Calculated properties

Q: What does r²SCAN+rVV10 give for cubic RbI(100) deposited on orthorhombic AlGaN2(010) [wurtzite (10-10)]?
A: The work of separation is 0.69 J/m², the shortest distance across is 2.84 Å and the interface dipole is -1.51 eV.

Q: What does r²SCAN give for a Mo3W/Al2O3 gate stack (remark: a learned potential made the glass)?
A: The work function of the parted electrode is 4.032 eV and the unrelaxed work of separation is 2.246 J/m².

Q: What does HSE06 + spin-orbit coupling give for the Zn0.125Mg0.875Se/MgS0.4375Se0.5625 heterojunction grown on InP(001)?
A: The electron barrier from the first layer into the second is 0.163 eV, the hole barrier from the first layer into the second is 0.270 eV, the theoretical first layer's gap is 3.296 eV and the theoretical second layer's gap is 3.729 eV.

Task: estimate the r²SCAN+rVV10 with HSE06 band edges result for a film of orthorhombic RuSb2(010) on orthorhombic Ca3AsN(110).
Answer: valence offset (film less substrate) -0.29 eV and conduction offset (film less substrate) -1.40 eV